| Crystal | Case | Functional | Remark | Isotropic ⁷⁵As hyperfine coupling a [MHz] | Axial ⁷⁵As hyperfine coupling b (A∥ = a + 2b) [MHz] |
|---|---|---|---|---|---|
| ZB gallium arsenide | Sn on the Ga site complexed with a Ga-site vacancy, charge -1, spin 1/2, about C1 symmetry, nucleus: As with 4 Ga at 2.45 to 2.48 Å, 4.07 Å from the atom with the most spin, the lower in isotropic coupling's size of 2 such | r²SCAN on HSE06 geometries | probably depends on the cell's size; sensitive to the k-mesh; the isotropic part lacks core polarization; in a test radical the isotropic part was over 25% off the all-electron value | 20.7 | 14.8 |